Simulation summary

Crystal	Symmetry	Case	observed	Theory	Result
antimony selenide	-	2D sheet	-	DFT-PBEsol	lowest optical phonon at the zone centre (negative if imaginary) 52.49 cm⁻¹
yttrium niobate	P-4m2, #115	at 15 gigapascals	YNbO4 (C2/c) at ambient pressure: density 5.52 g/cm³	DFT-r2SCAN	lattice constant a 3.506 Å; lattice constant c 5.214 Å; density 6.367 g/cm³; mean distance to the nearest neighbour 2.083 Å; shortest distance from Nb to its first shell of neighbours 2.013 Å; longest distance from Nb to its first shell of neighbours 2.013 Å
BeZnSeTe	P3m1, #156	+1.5% (0001) biaxial strain	-	DFT-PBE	lowest optical phonon at the zone centre (negative if imaginary) 58.63 cm⁻¹
Hf<sub>3</sub>Ti<sub>3</sub>AuAl<sub>2</sub>	Amm2, #38	-	-	MACE-MPA-0 (machine-learned potential)	formation energy -0.24 eV/atom